Computed values

one Sc atom on a free-standing 1H-WS2 monolayer with an S tetravacancy, two adjacent sites vacant in both the top and bottom faces, where it lands
functional: r2SCAN+rVV10
QTAIM charge of Sc: 1.48 e
Hirshfeld-partitioned spin magnetization on Sc: 0.10 Bohr magnetons
net magnetic moment (spin): 1 Bohr magnetons
closest Sc–S distance: 2.59 Å
closest Sc–W distance: 2.62 Å

one Sc atom on free-standing pristine monolayer 1T-PtSe2, where it lands
functional: r2SCAN+rVV10
QTAIM charge of Sc: 1.68 e
Hirshfeld-partitioned spin magnetization on Sc: 0.03 Bohr magnetons
net magnetic moment (spin): 1 Bohr magnetons
closest Sc–Se distance: 2.53 Å
closest Sc–Pt distance: 2.62 Å

cubic scandium oxide (Ia-3), (V_O–V_O) defect complex, charge 0
functional: r²SCAN
remark: leaves out electrons in basins with no nucleus
net Bader charge of one scandium atom located 1.5 Å from the centre of the defect: 1.56 e
mean net Bader charge of 2 scandium atoms located 2.8 Å from the center of the defect (algebraically lower of 2 site types there): 1.81 e
Sc Bader charge averaged over 2 atoms of the type with the higher signed value among 2 types 2.8 Å from the defect center: 1.89 e
net Bader charge of one oxygen atom located 3.0 Å from the centre of the defect: -1.39 e
average net Bader charge of 2 oxygen atoms at a distance of 3.2 Å from the defect centre: -1.40 e
average net Bader charge of 2 oxygen atoms at a distance of 3.3 Å from the defect centre: -1.40 e

Sc adatom on free-standing graphene with a hexavacancy (one six-membered ring missing) whose 6 rim atoms are replaced by N, where it lands
functional: r2SCAN+rVV10
QTAIM charge of Sc: 1.87 e
closest Sc–N distance: 2.16 Å

niobium (Im-3m), scandium on a niobium site at a coherent twin boundary (CTB) on (112), after sliding sideways from the ideal structure
functional: r²SCAN
scandium Bader net charge at the nearest site to the fault plane: 1.28 e
d_NN(Sc), site closest to fault plane: 2.874 Å
Bader charge on Sc in the bulk-like region far from the fault: 1.29 e
d_NN(Sc) far from the fault: 2.928 Å
relaxation volume far from the fault: 3.9 Å³

aluminum nitride (P63mc), Sc substituting for Al at the I2 intrinsic stacking fault on (0001), charge 0
functional: r²SCAN
scandium Bader net charge at the nearest site to the fault plane: 1.87 e
d_NN(Sc), site closest to fault plane: 2.041 Å
Bader charge on Sc in the bulk-like region far from the fault: 1.88 e
d_NN(Sc) far from the fault: 2.04 Å
relaxation volume far from the fault: 7.1 Å³

indium phosphide (F-43m), scandium on an indium site at a coherent twin boundary (CTB) on (111), a rotation twin, charge 0
functional: r2SCAN (VASP)
scandium Bader net charge at the nearest site to the fault plane: 1.7 e
d_min(Sc–P) at the site closest to the fault plane: 2.562 Å
Sc off-site displacement (site nearest the fault plane): 0.01 Å
Bader charge on Sc in the bulk-like region far from the fault: 1.7 e
minimum Sc–P distance far from the fault plane: 2.562 Å
off-center displacement of Sc far from the fault: 0.00 Å

W (Im-3m), Sc on W's site at the coherent twin boundary on (112)
functional: r²SCAN
scandium Bader net charge at the nearest site to the fault plane: 1.43 e
d_NN(Sc), site closest to fault plane: 2.794 Å
Bader charge on Sc in the bulk-like region far from the fault: 1.40 e
d_NN(Sc) far from the fault: 2.785 Å
relaxation volume far from the fault: 2.5 Å³

interstitially incorporated Sc in amorphous Al2O3, charge +3, mean over cells' lowest sites
functional: r²SCAN
remark: a learned potential made the glass
QTAIM charge of Sc: 2.12 e
net magnetic moment (spin): 0 Bohr magnetons

ruthenium aluminide (Pm-3m), substitutional Sc on the Ru site at the [001](110) unstable stacking fault
functional: r²SCAN
remark: this method probably overstates the magnetism
scandium Bader net charge at the nearest site to the fault plane: 1.46 e
d_NN(Sc), site closest to fault plane: 2.592 Å
Bader charge on Sc in the bulk-like region far from the fault: 1.42 e
d_NN(Sc) far from the fault: 2.763 Å

iridium (Fm-3m), Sc substituting for Ir at the unstable stacking fault for 1/6[11-2] slip on (111)
functional: r²SCAN
scandium Bader net charge at the nearest site to the fault plane: 1.61 e
d_NN(Sc), site closest to fault plane: 2.692 Å
Bader charge on Sc in the bulk-like region far from the fault: 1.60 e
d_NN(Sc) far from the fault: 2.727 Å
relaxation volume far from the fault: 3.0 Å³

ruthenium (P63/mmc), decohesion at a (0001) layer of scandium atoms substituting for ruthenium, 3.95 Sc per nm² or 1 per 4 primitive cells of the plane, neutral cell, cut between atomic planes 2.13 Å apart, with Sc on the relaxed surface after cleaving
functional: r²SCAN
q_Bader(Sc): 1.48 e
nearest Sc–Ru separation: 2.751 Å
signed perpendicular distance Δz of Sc above the outermost atom of the host: 0.50 Å